DFT results

[r2SCAN+rVV10] α-germanium monoselenide, Sn atom occupying a Se lattice site: distance from the Sn atom to its nearest neighbour, Ge (charge 0) = 2.68 Å, displacement of the Sn atom from the lattice site (charge 0) = 0.13 Å, distance from the Sn atom to its nearest neighbour, Ge (charge -1) = 2.67 Å, displacement of the Sn atom from the lattice site (charge -1) = 0.17 Å, distance from the Sn atom to its nearest neighbour, Ge (charge -2) = 2.65 Å, displacement of the Sn atom from the lattice site (charge -2) = 0.05 Å